Computed values

## Pd2B (space group Pnnm)
r2SCAN results
lowest zone-centre optic mode frequency (negative when imaginary): 94.43 cm^-1

## Ca3CoC4 (space group C2/m), (100) plane strained biaxially by +0.5%
r2SCAN results
remark: without LO-TO splitting
highest phonon wavenumber at q = 0 (without LO–TO splitting): 1644 cm^-1